DFT results

[HSE06 on r2SCAN geometries] InGaZnO4 in the amorphous phase, O atom (bonded to 2 Ga and 1 Zn; to 2 Ga and 2 Zn without the defect; 2.74 Å from the defect) at an O vacancy holding two H (charge 0; as two H on metals; the missing O was bonded to 1 In and 2 Ga; nearest metals Ga at 2.0 Å, Ga at 2.0 Å, In at 2.4 Å, Zn at 2.9 Å and Zn at 3.0 Å) (remark: such values missed their lab check; a learned potential made the glass): quadrupole coupling C_Q of ¹⁷O = 3.68 MHz